Calculated properties

| formula | space group | functional | result | measured |
|---|---|---|---|---|
| GaO | I4/mmm | DFT (r2SCAN) | theoretical minimum direct energy gap 2.15 eV | - |
| triclinic PdNiP4 | P-1 | hybrid DFT (HSE06) | theoretical minimum direct energy gap 1.27 eV | - |
| orthorhombic Hf3N4 (hafnium(IV) nitride) | Cmcm | hybrid DFT (HSE06) | theoretical minimum direct energy gap 1.06 eV; ρ 11.83 g/cc; energy above the lowest-energy combination of other phases 27 meV atom⁻¹ | Hf3N4 (cubic (c-Hf3N4), I-43d): band gap 1.8 eV, density 13.06 g/cm³ |
| tetragonal TiSr2GeO6 | P4/mmm | hybrid DFT (HSE06) | theoretical minimum direct energy gap 3.86 eV; theoretical E_g^SOC 3.35 eV | - |